DFT results

CsAcF4 in P4/mmm, +3% uniaxial strain along [001] / DFT-HSE06 / theoretical E_gap: 7.83 eV
t-elemental selenium, -3% (10-10) biaxial strain, out-of-plane dimension fixed / HSE06+D3(BJ) / theoretical E_gap: 1.53 eV; vs measured: unstrained Se (P3121): band gap = 1.8 eV (0 K)